m-HfO$_2$($\bar{1}$11) with surface hydroxyls present as bridging OH (2.3 nm⁻²) and terminal OH (2.3 nm⁻²), reaction O-[C3H9Si]* + MoO2Cl2 → O-MoOCl2(O[C3H9Si])* at a full inhibitor layer of (dimethylamino)trimethylsilane (bound by SiMe3(NMe2) + H* → SiC3H9* + C2H7N; 3.1 per nm²), less one molecule per cell,, simulation cell cross-section 1.31 nm² by HSE06-D3(BJ)//r2SCAN+rVV10 (remark: not checked against measurements; a higher saddle may lie on the way; the reference layer relaxed to a lower form) → apparent barrier (transition state vs. separated reactants) -1.27 eV, energy barrier with respect to the adsorbed state 0.87 eV
bare (110) face of tungsten, reaction MoO2Br2 → MoO2Br* + Br* at a full inhibitor layer of butanethiol (bound by BuSH → C4H9S* + ½ H2; 6.1 per nm²), simulation cell cross-section 1.48 nm² by rev-vdW-DF2//r2SCAN+rVV10 (remark: not checked against measurements; the inhibitors move aside, over an unknown barrier; the top may be a constrained point on the way into the layer) → apparent barrier (transition state vs. separated reactants) 2.38 eV, ΔE$_{TS}$, inhibited minus uninhibited surface, each at its best site 7.41 eV